DFT results

Within rev-vdW-DF2, a neutral silicon-site vacancy (V_Si) in YRu2Si2 [I4/mmm] (25 atoms/cell) is found to have a DOS near E_F (about ±0.4 eV) of 0.659 states/eV per atom. A neutral vanadium-site vacancy (v_V) (next to 6 S) in ordered VSSe0.5Te0.5 [P3m1] (36 atoms/cell) was studied in r2SCAN+rVV10, where its DOS near E_F (about ±0.4 eV) equals 0.312 states/eV per atom, its spin polarization P close to the Fermi level equals -23.25 %, its cell spin magnetic moment equals 8.775 μB and its maximum atom-resolved spin moment equals 0.958 μB. Within PBE, CsCl-type ScAg is found to have a DOS near E_F (about ±0.4 eV) of 0.996 states/eV per atom, a direction-averaged Drude plasma frequency of 4.842 eV and a ρ × λ (directional average) of 10.62 10⁻¹⁶ Ω m². A neutral vanadium-site vacancy (v_V) in VTaSe4 [P-6m2] (24 atoms/cell) was studied in LDA, where its DOS near E_F (about ±0.4 eV) equals 0.698 states/eV per atom. Ga8P5N3 [I4/mmm] was studied in RPBE, where its DOS near E_F (about ±0.4 eV) equals 0.382 states/eV per atom. PdAu [R-3m] was studied in revTPSS (remark: doubtful), where its DOS near E_F (about ±0.4 eV) equals 0.657 states/eV per atom. Within LDA, a neutral phosphorus antisite on the rhodium site (P_Rh) in antifluorite dirhodium phosphide (24 atoms/cell) is found to have a DOS near E_F (about ±0.4 eV) of 0.331 states/eV per atom. Within PW91, Mo2CuNiAl8 [P4/mmm] is found to have a DOS near E_F (about ±0.4 eV) of 0.194 states/eV per atom.